DFT results

formula, symmetry, case, functional, result, experimental value
ErPt, "Pnma, #62", -, HSEsol, calculated Eg 0.0 eV, -
strontium gallate (SrGa2O4), "Ama2, #40", -, DFT-HSE06, calculated largest energy gap near the Fermi level 4.528 eV; calculated occupied-unoccupied gap 4.528 eV, SrGa2O4 (phase not stated): optical gap = 4.7 eV (optical absorption)
NiAs-type titanium monoselenide, -, "Ag_Ti center, site fraction 1/18", DFT (LDA), electronic DOS in a window of about ±0.4 eV centered on the Fermi energy 0.789 states/eV per atom, -
HfZr2Ru3Co3Al3, "Imm2, #44", -, HISS, excess enthalpy over a mechanical mixture of F-43m HfRuCoAl and F-43m ZrRuCoAl 0.196 meV per atom, -
Sc4SnBi, "Imma, #74", -, MACE-MPA-0 (machine-learned potential), polycrystalline shear modulus in the Voigt-Reuss-Hill approximation 32.04 GPa; VRH-averaged elastic modulus E 80.32 GPa; max. Γ phonon freq. (computed cell) 202.4 cm⁻¹; excess enthalpy over a mechanical mixture of P4/nmm Sc2Sn and P4/nmm Sc2Bi -0.471 meV per atom; Poisson's ratio (Hill) 0.253; longitudinal acoustic velocity (polycrystalline average) 4.100 km s⁻¹, -
Mg2Ir3Sb, "P-3m1, #164", "(10-10) facet, 3.8 Å thin film", r2SCAN+SOC, work function Φ 3.9 eV, -
IrCo2Ni, "P4/mmm, #123", "Mn_Co center, x_Mn = 25%", DFT (LDA), electronic DOS in a window of about ±0.4 eV centered on the Fermi energy 1.473 states/eV per atom; degree of spin polarisation around EF -1.74 %; total magnetic moment per cell 7.781 μB; largest local magnetic moment (spin contribution) 2.402 μB, -
Sr2Cu3Ga4Ge, "P-4m2, #115", "In_Ge center, site fraction 1/4", r2SCAN+rVV10, electronic DOS in a window of about ±0.4 eV centered on the Fermi energy 0.373 states/eV per atom, -